Computed values

- threefold-coordinated oxygen vacancy adjacent to Mg in 6 nm HfO2 on 3 nm SiO2: VASP (PBEsol, Makov-Payne) binding energy E_b 1.79 eV, memory window (MW) 2.90 V, log₁₀(t_ret/s) 3.87, log₁₀(t_erase/s) -3.50
- HfAuGa (No. 187): r2SCAN ρ 13.60 g/cm³, cohesive energy 4.78 eV/atom, density of states at the Fermi energy 0.29 per eV per atom
- HfBrCl (No. 166): HSE06+D3 ΔE_f -1.54 eV/atom
- A-type NiSi2/Si (Pt first, doping 3 × 10²⁰ cm⁻³): VASP (PBE) energy depth of E_F within the slab's own electronic bands 0.00 eV, log10 of the n-type specific contact resistance -8.99 Ω cm², log₁₀ of the contact resistivity for p-type doping -8.99 Ω cm²
- AcThB2C2 (P-1), (12-1) surface: r2SCAN work function φ 2.43 eV
- CdW2O2S5 (No. 5): r2SCAN+D4 ΔE_f -0.85 eV/atom
- BAs, doped with 10^18.75 cm⁻³ Be, grown at 900 °C with anion share 1 and 10^0 bar of hydrogen: our DFT code (r2SCAN) (remark: an upper limit) log10 of the compensating charge concentration in cm⁻³ 12
- K5LiSc6Cl12F12 (No. 4), (001)-oriented surface: r2SCAN surface energy 0.24 J/m^2
- Ra2Ba6Pt3P3 (No. 146): r2SCAN net spin moment 0.00 μ_B/atom
- HfO2: polar orthorhombic HfO2 with 1 La, 1 O and 1 Ta added, and 2 Hf removed, in charge state −2, structure 8b4c83: our DFT code (PBEsol) E_rel (start = 0) 0.02 eV
- SnGeO3 (No. 148): G0W0 with the Bethe-Salpeter equation (from r2SCAN) (remark: estimated for the indirect exciton, with the direct one at 4.40 eV) theoretical optical band gap (G0W0-BSE) 3.50 eV
- InSb2O4Cl (P4/mmm): r2SCAN ionisation energy of a hydrogen-like donor 5.98 meV, hydrogenic donor radius 42.2 Å, static permittivity ε_s in the screened Coulomb potential of a point charge 28.8
- Mg2B3N3Te2 (No. 150): HSE06+D3 net spin moment 0.00 μ_B/atom
- aluminum monoselenide (No. 160): r2SCAN+rVV10 atomic volume 25.0 Å³/atom
- Ti5AlSb2 (No. 140), (001)-oriented surface: r2SCAN work function φ 3.66 eV
- NbN (Fm-3m), (100) surface: r2SCAN work function φ 3.00 eV [lab value: NbN (Fm-3m): work function = 4.72 eV (MOCVD film, few at.% C and O)]